Calculated properties

AlAg3 (Pm-3m)
functional: WC
density of states within about 0.2 eV of the Fermi level: 0.291 states/eV per atom
mean Fermi velocity: 12.05 10⁵ m/s

La2NP (R-3m, No. 166), (0001) plane strained biaxially by +1%
functional: PBE
remark: doubtful
density of states within about 0.2 eV of the Fermi level: 0.088 states/eV per atom

ScNi5 (P6/mmm, No. 191), uniaxially strained by -2.4% along [0001], zero transverse strain
functional: RPBE
density of states within about 0.2 eV of the Fermi level: 0.958 states/eV per atom
spin polarisation near the Fermi level: -35.38 %
largest spin moment on one atom: 0.404 μB
energy relative to the unstrained cell: 7.952 meV/atom
uniaxial stress, positive in tension: -7.670 GPa

NaCl-type lutetium monobismuthide
functional: PBEsol
density of states within about 0.2 eV of the Fermi level: 0.151 states/eV per atom
mean Fermi velocity: 7.609 10⁵ m/s